First-principles data

[DFT (r2SCAN)] amorphous InGaZnO4 (a-InGaZnO4), Ga atom (bonded to 4 O; 2.35 Å from the defect) at interstitial H (charge +1; as a hydroxyl; nearest metals Ga at 2.4 Å, Zn at 2.5 Å, In at 2.7 Å, Ga at 2.8 Å and In at 3.1 Å) (remark: such values missed their lab check; a learned potential made the glass): nuclear quadrupole coupling constant C_Q of ⁷¹Ga = 22.3 MHz, quadrupole asymmetry parameter η = 0.71